{"formula": "BaAg2SiTe2S2", "sg": "C2", "xc": "r2SCAN+rVV10", "44 component of the elastic stiffness tensor in Voigt notation [GPa]": 16.3, "55 component of the elastic stiffness tensor in Voigt notation [GPa]": 13.8, "66 component of the elastic stiffness tensor in Voigt notation [GPa]": 17.1, "15 component of the elastic stiffness tensor in Voigt notation [GPa]": -10.9, "25 component of the elastic stiffness tensor in Voigt notation [GPa]": -4.4, "35 component of the elastic stiffness tensor in Voigt notation [GPa]": -14.7}
{"formula": "CaY2Mg9", "sg": "R-3m", "xc": "DFT-r2SCAN", "occupation n_4d per Y atom": 2.5, "occupied Y 4d band center relative to the Fermi level [eV]": -1.05}
{"formula": "NaBe4SbO7", "sg": "P63mc", "xc": "r2SCAN shifted to the HSE06 gap", "static index of refraction (electronic only)": 1.72, "electronic part of the relative permittivity (εel)": 2.97, "index of refraction n for 589 nm light": 1.74, "double refraction at long wavelengths": 0.001, "birefringence at a wavelength of 589 nm": 0.001, "Abbe no.": 69, "measured": "refractive index = 1.7822 (swedenborgite, single crystal, at 486 nm, in the basal plane)"}
{"formula": "LaAgIn", "sg": "Imm2", "xc": "DFT-r2SCAN", "400–700 nm absorption cross section per volume of a sphere in water in the small-particle limit [μm²/μm³]": 21, "700–1350 nm absorption cross section per volume of a sphere in water in the small-particle limit [μm²/μm³]": 5.0}